Pb2STe (#166)
functional: DFT-PBEsol
mean electron mass: 0.12 electron masses

Pb2ZrTiO6 (lead zirconate titanate 50/50) (#38), -2.25% biaxial strain in the (001) plane, other dimensions held
functional: DFT-PBE
remark: doubtful
mean electron mass: 0.33 electron masses

GaAlN2 (#156), -2% uniaxial strain along [1-100]
functional: PBEsol+D3
mean electron mass: 0.23 electron masses

SnSiC2 (P3m1)
functional: DFT (LDA)
mean electron mass: 0.34 electron masses

SnPtS2Se2, two-dimensional structure, +1.2% biaxial strain in its plane
functional: DFT-PBE
remark: doubtful: the result may have an error that comes from the set-up or the analysis
mean electron mass: 0.49 electron masses

Ga4P3As (#8), -1.5% uniaxial strain along [010]
functional: DFT-PBE
mean electron mass: 0.09 electron masses

LiPO2H2 (#12)
functional: PBE+D3(BJ)
remark: doubtful
mean electron mass: 1.10 electron masses

Ga3Al3As5Sb (#8), +2% biaxial strain in the (001) plane, other dimensions held
functional: PBE+D3(BJ)
mean electron mass: 0.04 electron masses

MoSSe (#186), +1.6% uniaxial strain along [1-100]
functional: TASK
remark: doubtful
mean electron mass: 0.60 electron masses

BaSrZr2O6 (Amm2), +1.5% shear strain between [010] and [001]
functional: DFT-PBEsol
mean electron mass: 0.57 electron masses

SrCaTi2O6 (#121), -3.6% biaxial strain in the (001) plane
functional: DFT-PBEsol
remark: doubtful
mean electron mass: 0.95 electron masses

In4AlGaN6 (#8)
functional: LAK
mean electron mass: 0.13 electron masses

NaLiS2 (#156), +1.5% biaxial strain in the (0001) plane
functional: DFT-PBEsol
remark: doubtful: the differences between the cells may be largely numerical noise or rounding
mean electron mass: 0.57 electron masses

SnSi3O8 (P3)
functional: DFT (LDA)
mean electron mass: 0.73 electron masses

ZrGeSi2O8 (#12), +2.4% biaxial strain in the (001) plane, other dimensions held
functional: DFT-PBEsol
mean electron mass: 0.38 electron masses

WMoS2Se2 (#8)
functional: GFN1-xTB (tight binding)
remark: doubtful: it relaxed to a cell whose proportions differ from the given one's by over 8%
mean electron mass: 1.17 electron masses